Simulation summary

rhombohedral SrMgPdCu [R3m] / r²SCAN / field gradient Vzz (Sr): -6.34 ×10²¹ V/m² / field gradient's asymmetry (Sr): 0.00 / quadrupole coupling size (Sr): 46.8 MHz / highest NQR line (Sr): 7.80 MHz / field gradient Vzz (Mg): 2.64 ×10²¹ V/m² / field gradient's asymmetry (Mg): 0.00
Fe₄ErGe₂ [P4₂/mnm] / r²SCAN / field gradient Vzz (Fe): 0.70 ×10²¹ V/m² / field gradient's asymmetry (Fe): 0.87 / field gradient Vzz (Ge): -1.62 ×10²¹ V/m² / field gradient's asymmetry (Ge): 0.11 / quadrupole coupling size (Ge): 7.66 MHz / highest NQR line (Ge): 1.28 MHz
tetragonal LaAu$_{4}$Al$_{8}$Si [I4/mmm] / r²SCAN / field gradient Vzz (La): 10.9 ×10²¹ V/m² / field gradient's asymmetry (La): 0.00 / quadrupole coupling size (La): 54.3 MHz / highest NQR line (La): 11.6 MHz / field gradient Vzz (Si): -0.64 ×10²¹ V/m² / field gradient's asymmetry (Si): 0.00
monoclinic FrSc$_{5}$S$_{8}$ [C2/m] / r²SCAN / field gradient Vzz (Fr): 20.5 ×10²¹ V/m² / field gradient's asymmetry (Fr): 0.57
orthorhombic La$_{3}$PdAg$_{2}$ [Cmmm] / r²SCAN / field gradient Vzz (Pd): -5.62 ×10²¹ V/m² / field gradient's asymmetry (Pd): 0.68 / quadrupole coupling size (Pd): 89.7 MHz / highest NQR line (Pd): 25.1 MHz / field gradient Vzz (Ag): -1.30 ×10²¹ V/m² / field gradient's asymmetry (Ag): 0.78
Rb2CoAuO4 [Amm2] / r2SCAN+U / field gradient Vzz (Co): 13.6 ×10²¹ V/m² / field gradient's asymmetry (Co): 0.11 / quadrupole coupling size (Co): 139 MHz / highest NQR line (Co): 29.6 MHz
BiFeTaO6 [P42nm] / r2SCAN+U / field gradient Vzz (Ta): -11.2 ×10²¹ V/m² / field gradient's asymmetry (Ta): 0.87 / quadrupole coupling size (Ta): 860 MHz / highest NQR line (Ta): 169 MHz
monoclinic caesium tetrachloroaurate (CsAuCl$_{4}$) [C2/c] / r2SCAN+rVV10 / field gradient Vzz (Cs): 3.54 ×10²¹ V/m² / field gradient's asymmetry (Cs): 0.19 / quadrupole coupling size (Cs): 0.293 MHz / highest NQR line (Cs): 0.063 MHz